DFT results

At the r2SCAN level, Zr5Rh2In4 (space group Pbam, no. 55) shows a modulus of rigidity of 60 GPa and a Young's modulus E of 153 GPa.
At the r2SCAN level, MoCo (space group R-3m, no. 166) shows a compression modulus of 228 GPa.
According to r2SCAN+rVV10, Pd2CuAl4 (space group P4/mmm) has a magnetic moment per atom of 0.00 μB/atom.
At the HSE06 with spin-orbit coupling where it matters, at 300 K level, InGa3Sb4 (space group P-43m) shows a HSE06 density-of-states hole mass m_dh of 0.44 m_0.
According to r2SCAN, the (11-20) facet of Hg2TeS (space group R3m, no. 160) (remark: on (11−20), next to Hg and S) has a DFT-r2SCAN reaction barrier for H2 dissociation starting from the free molecule and clean surface of 0.872 eV, a r²SCAN co-adsorption energy of adjacent H2 fragments of 0.27 eV and a transition-state (TS) energy for H2 splitting at the r2SCAN level of 0.87 eV.
At the r2SCAN+rVV10 level, LaSn5 (space group Pmma, no. 51) shows a modulus of rigidity of 21 GPa and a Young's modulus E of 57 GPa.
At the r2SCAN level, the (131) facet of Y3Mg2Pd3 (space group Cmcm, no. 63) shows a γ_surf of 1.06 J/m^2.
According to optB86b-vdW, chalcopyrite MgGeAs2 has a magnetic moment per atom of 0.00 μB/atom.
According to HSE06, K2BeSe2 (space group Ibam, no. 72) has a theoretical minimum vertical gap between the valence and conduction bands of 3.88 eV and a theoretical fundamental gap including spin–orbit effects of 3.66 eV.
At the HSE06+D3 level, AlB31N32 (space group Imm2) shows a density of 2.36 g/cc and a decomposition energy ΔE_d (compound minus competing phases) of 86 meV/atom.
At the r2SCAN level, Sc2CS (space group R-3m) shows a ΔE_f of -1.55 eV/atom.
According to r2SCAN, Zr35Ti36FeAl36 (space group R-3m, no. 166) (remark: the magnetic order is undecided) has a magnetic moment per atom of 0.02 μB/atom.
According to r2SCAN, Sr4FePtO8 (space group Cmmm, no. 65) has a ΔE_f of -2.32 eV/atom.
At the r2SCAN level, diamond-cubic Ge (space group Fd-3m, no. 227) shows a Wulff shape elongation of 1, a Wulff shape flatness of 1, an average surface energy γ_avg of the Wulff particle of 1.14 J/m^2, an energy of formation of a 5 nm nanocrystal of 0.201 eV/atom, a sphericity of the Wulff shape of 0.98 and a {001} Wulff area fraction of 6 %. In experiments on Ge (Fd-3m), the surface energy is 1.06 J/m² ({111} implied).
According to r2SCAN+rVV10, In4Se3 (space group Pnnm) has a compression modulus of 34 GPa.
At the HSE06 level, K3InP2 (space group Ibam, no. 72) shows a volume per atom of 31.7 Å^3/atom.
At the PBEsol level, the (332) surface of Th2Tl (space group I4/mcm) shows a γ_surf of 1.16 J/m^2.
According to a fit to the RPA's screening (on r2SCAN's bands), Ruddlesden-Popper Ba2ZrO4 (space group I4/mmm) has a reciprocal screening length of 1.38 Å⁻¹.
According to r2SCAN+rVV10, La8P4Se3 (space group C2/m, no. 12) (remark: 99% if the elements aren't told apart) has a fraction of the Wulff shape covered by the predominant {hkl} family of 33 %.
According to HSE06, PrHI2 (space group R3m, no. 160) (remark: 4f levels left out) has a theoretical minimum vertical gap between the valence and conduction bands of 4.02 eV and a theoretical fundamental gap including spin–orbit effects of 3.62 eV.
At the LDA level, Ga2SnTe (space group I-42d) shows a modulus of rigidity of 25 GPa and a Young's modulus E of 65 GPa.
At the derived from HSE06, and from the study of self-trapping (r2SCAN, with the carrier's self-interaction removed), with any spin-orbit correction level, LiLa(CN2)2 (space group P21/m, no. 11) shows a theoretical separation of the self-trapped hole level from the CBM (any SOC correction included in the gap) of 3.15 eV.
According to r2SCAN, La4YN5 (space group I4/m, no. 87) has a compression modulus of 134 GPa.
According to r2SCAN+rVV10, CrF3 (space group R-3c, no. 167) has a maximum local moment m_max of 2.37 μB, a magnetization of 0.00 T and an energy of the lowest non-ferromagnetic order relative to the ferromagnetic state of -9 meV per magnetic atom. Experimentally, it has an ordered moment of 3 μB (for Cr, 4.2 K).